We ran r2SCAN meta-GGA on cubic Ni3Se4Ta (#215) and found that its 11 component of the elastic stiffness tensor in Voigt notation is 84.8 GPa, its 12 component of the elastic stiffness tensor in Voigt notation is 24.1 GPa and its 44 component of the elastic stiffness tensor in Voigt notation is 13.4 GPa.
We ran r2SCAN meta-GGA on hexagonal Mg3NiRh2Sn3 (#189) and found that its CIE L* is 75, its redness (a*) is 9, its CIE b* is 6 and its C* (CIELAB color) is 11.
We ran r2SCAN meta-GGA on tetragonal B2CErNi2 (#139) and found that its CIE L* is 76, its redness (a*) is 4, its CIE b* is -1 and its C* (CIELAB color) is 4.
We ran r2SCAN meta-GGA on La3Co7Zn2 (R-3m) and found that its 11 component of the elastic stiffness tensor in Voigt notation is 155 GPa, its 12 component of the elastic stiffness tensor in Voigt notation is 89.4 GPa, its 13 component of the elastic stiffness tensor in Voigt notation is 44.2 GPa, its 33 component of the elastic stiffness tensor in Voigt notation is 151 GPa, its 44 component of the elastic stiffness tensor in Voigt notation is 9.7 GPa and its 14 component of the elastic stiffness tensor in Voigt notation is -2.4 GPa.
We ran r²SCAN+rVV10 on monoclinic C15H20N2O2 (#5) and found that its splitting of the top two valence bands is 0.00 eV.
We ran r2SCAN meta-GGA on Ti3TaRu4 (I4/mmm) and found that its incompressibility is 242 GPa.
We ran r2SCAN meta-GGA on rhombohedral C3N2NbTi4 (#166) and found that its dip position in the reflection spectrum is 560 nm and its reflectance R(λ_dip) is 29 %.
We ran HSE06 hybrid DFT on tetragonal CuIn2NaS4 (#82) and found that its computed direct band gap is 1.76 eV and its computed E_gap with SO coupling is 1.75 eV.